Computed values

ordered Hf0.5Ti1.5CN (space group R-3m, no. 166) by EV93 → average DOS within approximately ±0.4 eV of the Fermi level 0.328 states/eV per atom
Zr2WGe2 (space group P4/mbm) by PET-OMAD-S (machine-learned potential) (remark: without LO-TO splitting) → highest phonon wavenumber at q = 0 (without LO–TO splitting) 296 cm-1
(001) SrPt4Ga2 surface (space group P4_2/mnm, no. 136), 6.0 Å slab by r²SCAN → E_surf 1.5 J/m2
(10-10) La3IrNi2Zn3 surface (space group P-62m, no. 189), 12.3 Å slab by HSE → workfunction 2.6 eV